First-principles data

harmonic transition-state theory on rev-vdW-DF2 predicts that the loss of one H atom from adsorbed CH2C(O)CHC(CH2)O to the Rh(111) surface, leaving CH2C(O)CHC(CH)O* and H*, at an iodine precoverage of 3.0 atoms per nm² (periodic surface cell of 1.01 square nanometres) (remark: this method missed its lab check on clean surfaces' barriers) has a log10(k_f/s⁻¹) at 200 °C of 3.8, a log10(k_f/s⁻¹) at 300 °C of 5.6, a log10(k_f/s⁻¹) at 400 °C of 6.8 and a log10(k_rev/s⁻¹) at 300 °C, per site at unit coverages of 7.2. rev-vdW-DF2 predicts that CH3N(CH3)CH2C(CH3)O_ads on nickel (111) (remark: this method missed its lab check on binding energies) has a ΔG of adsorption at 200 °C and a pressure of 10 Pa, harmonic adsorbate model of -0.02 eV, a ΔG of adsorption at 300 °C and a pressure of 10 Pa, harmonic adsorbate model of 0.30 eV and a ΔG of adsorption at 400 °C and a pressure of 10 Pa, harmonic adsorbate model of 0.62 eV. LAK on r²SCAN geometries gives an H atom (neighbours Zn at 1.58 Å (which has 3 O), Zn at 1.71 Å (4 O); nearest O at 2.51 and 2.73 Å) at an O vacancy holding one H (charge 0; as H on metal; the missing O was bonded to 1 Ga and 2 Zn; nearest metals Zn at 1.5 Å, Zn at 2.1 Å, Ga at 2.7 Å, Ga at 3.0 Å and Ga at 3.4 Å) in amorphous ternary oxide containing gallium and zinc in a mole ratio of 1 to 1 (remark: a learned potential made the glass; this form is never the stable one in HSE06) a s-orbital spin population in the atom's PAW sphere of 0.003 electrons. DLPNO-CCSD(T)/CBS//B3LYP-D4 plus ωB97M-V/SMD solvation gives the aqueous cleavage of the Si-H bond of Si(OSiH3)(SiH3)(OH)-H (a cluster model of silicon with oxygen) by F⁻ (3 added explicit waters, c(etchant) = 1 mol/L, along the associative path) (remark: this method missed its lab check; the change with temperature is unreliable) a per-bond log10 TST rate (rate in s⁻¹) for 1 M etchant at T = 80 °C of -0.3. r²SCAN+rVV10 predicts that the layered Ruddlesden-Popper perovskite Ca3Ti2O7 (fully relaxed, space group Cmc2_1, axes of the ideal Ruddlesden-Popper cell with a ≤ b) (remark: not checked against measurements) has a mean interoctahedral B–X–B bond angle of 156.2 ° and a maximum lattice angle deviation from 90° of 0.4 °. r²SCAN+rVV10//rev-vdW-DF2 predicts that the reaction Ru(acac)(CO)2* → Ru(acac)(CO)* + CO* on Ru(10-11) (acac: acetylacetonate) (remark: this method puts whole depositions too far uphill) has a reaction energy with each species adsorbed separately of -0.54 eV. LC-ωPBE-D3(BJ)/SMD//B3LYP-D4 predicts that the reaction of [Si(O)(OH)2(OSiH3)]⁻ with HF in water to give [Si(O)F(OH)2]⁻ and SiH3(OH) (1 mol dm⁻³ in pure water, undissociated forms, no explicit solvent) (remark: checked against only a few measurements; the continuum hydrates HF too weakly; continuum solvation is poor at so high a charge) has a Δ_rG(25 °C) of -41.3 kJ mol⁻¹. rev-vdW-DF2 predicts that bond scission in adsorbed CH3CCHC yielding CH2CCHC* + H* on the Ni/Si termination of NiSi(010) (Miller indices for b < a < c) has a C-H bond length in the transition state (breaking bond) of 1.95 Å, a magnitude of the imaginary frequency at the transition state in the rigid-slab approximation of 415 1/cm, a transition-state net Bader charge of the adsorbate of -2.21 e and a change in forward activation energy on including zero-point energy of -0.14 eV. RPBE gives Cl substituting for Si at the coincidence interface of B20 CoSi(001) with bcc Ta(110) (area per solute 1.15 nm², surface cell ratio 6:15, relative rotation 1°, residual Ta strain 2.7% / -3.2%) (remark: not checked against measurements; an idealized interface, with no sites tried inside the Ta; the interface was relaxed in a higher electronic state) a lowest segregation energy, referenced to a substitutional site in bulk CoSi (negative values favour segregation) of -2.28 eV. HSE06 on r²SCAN+rVV10 geometries predicts that wurtzite Al0.67Sc0.33N containing 8.33 at.% gallium relative to total cations (biaxially strained (-1%) (0001) film, single Al28Sc16Ga4N48 SQS, coherent polarization reversal through the layered hexagonal phase) has a calculated band gap E_g (at the transition state) of 2.67 eV. scalar-relativistic r²SCAN predicts that an isolated pair of neutral Ga and Ru atoms (lowest electronic state found, spin-unrestricted) has a ⟨S²⟩ value at R = 0.7 Å of 0.75, a ⟨S²⟩ value at R = 0.8 Å of 0.75, a ⟨S²⟩ value at R = 0.9 Å of 0.76, a ⟨S²⟩ value at R = 1 Å of 0.76, a ⟨S²⟩ value at R = 1.1 Å of 0.76 and a ⟨S²⟩ value at R = 1.2 Å of 0.75. ωB97M-V//ωB97X-D3(BJ) gives the dissociation of CClBr2I⁻ into CClBr2 and I⁻ in the gas phase (remark: not checked against measurements) a D(0 K) of 0.45 eV. r²SCAN gives interstitial O near the interface of amorphous SiO2 on amorphous InGaZnO4 (3.2 Å into the amorphous InGaZnO4 from interface 2, bonded to 2 In + 1 O at charge +1, bonded to 3 In + 1 Zn at charge -2) (remark: one site in one model; a metastable level in HSE06; the glass itself may hold the carrier; the same calculation in HSE06 missed its lab check) a (-1/-2) charge transition level above the a-InGaZnO4 VBM of 0.77 eV. rev-vdW-DF2//r²SCAN+rVV10 predicts that HF adsorbed on Si(111), with one Cl on each top Si atom (coverage 0.87 per nm², intact) (remark: not checked against measurements) has an adsorbate binding energy E_b (more negative = stronger binding) of -0.13 eV. HISS gives interstitial chlorine in amorphous indium gallium zinc oxide (In:Ga:Zn = 1:4:1) (site-averaged, E_F at the CBM, relative to ½Cl2) (remark: a learned potential made the glass; not checked against measurements) a defect formation energy, q = -1 of -1.38 eV. ωB97M-V without VV10//ωB97X-D3(BJ) predicts that gaseous BEtCl (name: chloro(ethyl)boron) has a dipole moment of 1.42 D. LAK on r²SCAN geometries predicts that an O atom (neighbours In at 2.08 Å (which has 4 O), In at 2.19 Å (4 O), In at 2.24 Å (5 O), In at 2.29 Å (7 O); 2.55 Å from the defect) at an O vacancy (charge 0; the missing O was bonded to 3 In; nearest metals In at 1.8 Å, In at 1.8 Å, In at 2.5 Å, In at 3.4 Å and In at 3.7 Å) in In2O3 (amorphous) (remark: such values missed their lab check; a learned potential made the glass) has an oxygen-17 quadrupolar coupling C_Q of -3.13 MHz and a quadrupole asymmetry parameter η of 0.53. RPBE//rev-vdW-DF2 predicts that decomposition of surface-bound Mo(cyclo-CCHCHCHCHCH) to adsorbed Mo and adsorbed cyclo-CCHCHCHCHCH on molybdenum (321) (remark: this method puts whole depositions too far uphill) has a reaction energy with each species adsorbed separately of 0.39 eV. r²SCAN+rVV10 gives perovskite SrTiO3 with 1 N_O and 1 F_O substitutions in 8 formula units (most stable configuration found, fully relaxed cell, P1 symmetry) (remark: not checked against measurements; its symmetry isn't settled) a mean bond distance around Sr of 2.744 Å, a shortest bond distance involving strontium of 2.569 Å, an ECoN(Sr) of 11.5, a greatest distance of any Sr atom from its ideal site of 0.08 Å, a mean bond distance around Ti of 1.948 Å and a shortest bond distance involving titanium of 1.818 Å. ωB97M-V//ωB97X-D3(BJ) predicts that vapor-phase Sc(NCO)3 splitting into neutral Sc(NCO)2 and NCO fragments (remark: not checked against measurements) has a 0 K bond dissociation energy of 5.18 eV. r²SCAN gives wurtzite AlN co-doped with Sr (4.17% of cation sites) and Hf (4.17% of cation sites) (0 GPa, Al44Sr2Hf2N48 quasirandom supercell, single configuration) a piezoelectrically stiffened longitudinal sound velocity along the c axis of 9.70 km s⁻¹. B2GP-PLYP-D3(BJ)//ωB97X-D3(BJ) gives the gas-phase dissociative ionization e⁻ + SiCl(OEt) → Si(OEt) + Cl⁺ + 2 e⁻ (remark: not checked against measurements) a thermochemical threshold E_th(0 K) of 17.48 eV. ωB97M-V//ωB97X-D3(BJ) gives Nb(NH2)2⁺ formation from gaseous NbO(NH2)2⁺ by neutral loss of O (remark: not checked against measurements) a D(0 K) of 7.02 eV. LAK + Boltzmann transport with a constant mean free path predicts that V5SiB2 [I4/mcm] (at the r2SCAN equilibrium geometry) (remark: the same calculation in r2SCAN missed its lab check) has an effective carrier density derived from the magnitude of the averaged Hall coefficient at 295 K of 1.45 ×10²² cm⁻³ and a Hall mobility μ_H at 295 K per nanometer of mean free path of 2.56 cm² V⁻¹ s⁻¹. transition-state theory on RPBE//r²SCAN+rVV10 gives the reaction O-H* + O-HfCl3* → (O)2HfCl2* + HCl (later ligand exchange; following O-H* + HfCl4 → O-HfCl3* + HCl; the grafted Hf is bonded to one O and one OH of the surface) on amorphous SiO2 with 4.1 OH per nm² (1.45 nm² cell) (remark: r2SCAN+rVV10 missed its lab check on barriers; a higher saddle may lie on the way; one patch of a glass that a learned potential made; the products lie above the transition state) a log₁₀ of the first-order rate constant for barrier crossing at 100 °C, in s⁻¹ of 11.8. r²SCAN gives Mg3Hg [R32] (at the r2SCAN equilibrium geometry) a ballistic-limit conductance per cross-sectional area, current crossing the (0001) plane of 0.414 ×10¹⁵ S/m², a ballistic-limit conductance per cross-sectional area, current crossing the (10-10) plane of 0.438 ×10¹⁵ S/m², a ballistic-limit conductance per cross-sectional area, current crossing the (11-20) plane of 0.434 ×10¹⁵ S/m² and a ballistic-limit conductance per cross-sectional area, current crossing the (10-11) plane of 0.435 ×10¹⁵ S/m². PBE0-D3(BJ)//ωB97X-D3(BJ) predicts that gaseous c-C4H3F5 (name: 1,1,2,2,3-pentafluorocyclobutane) has a first vertical ionization energy of 11.55 eV and an ionization energy (adiabatic) of 10.26 eV. HSE06-D3(BJ)//r²SCAN+rVV10 predicts that the reaction GeH4(g) → GeH3* + H* (dissociative adsorption) at the two atoms of one dimer (bare Ge and bare Ge) on adsorbate-free Si0.5Ge0.5(001)-(2×1) with its in-plane lattice constrained to that of Si (−2.0%) (2.36 nm² simulation cell) (remark: r2SCAN+rVV10 missed its lab check on barriers; one random arrangement of the alloy) has a ΔE‡ (from the adsorbed state) of 0.71 eV, a ΔE‡ measured from the infinitely separated reactants of 0.26 eV, a reverse barrier height E_b,rev of 2.00 eV and a ΔE‡_overall, largest rise from any state to a subsequent one of 0.71 eV. HSE06 ΔSCF on r²SCAN+rVV10 geometries gives a Cl atom (in Cl3Hf; bonded to Hf, and to Hf of the surface; one of 2 alike) of the adsorbed product of the step HfCl4 → HfCl3* + Cl* on clean monoclinic HfO2(-111) slab (surface coverage 0.76 nm⁻²) (remark: not checked against measurements; the product may have lower forms) a Cl 2p3/2 core-electron binding energy shift (ΔCEBE) relative to Cl bound to Hf in an isolated HfCl4 molecule of -2.17 eV. HSE06 predicts that the N_O substitutional defect in the TiN(001)/m-ZrO2(010)/TiN(001) heterostructure (within the monoclinic ZrO2 layer, d = 9.8 Å from the electrode's outermost plane, interface 1, 3 Zr neighbours, 9.2×10¹³ cm^-2) (remark: one site in one model; not checked against measurements) has a formation energy with E_F at the electrode Fermi level, relative to N2 and O2 molecules of 3.00 eV. r²SCAN+rVV10 gives trisilylamine adsorbed on hydroxylated monoclinic ZrO2(-111), with 4.5 bridging OH per nm² (adsorbed as the whole molecule, 0.75 per square nanometre) a shortest N-Zr bond length between adsorbate and surface of 2.50 Å, a shortest H-Zr bond length between adsorbate and surface of 2.15 Å, a shortest Si-O bond length between adsorbate and surface of 1.82 Å, a maximum adsorption-induced Si–N bond length change of 0.182 Å and a maximum adsorption-induced Si–H bond length change of 0.154 Å. PBEsol on r²SCAN geometries gives Ti-site vacancy in a-Ti42Si8N50 (unweighted average over sites) (remark: not checked against measurements; a learned potential made the glass; other atoms move most in some hops; sites were chosen for an easy hop of the host's atom) a barrier for a nearby titanium atom to jump into the vacant site of 1.04 eV.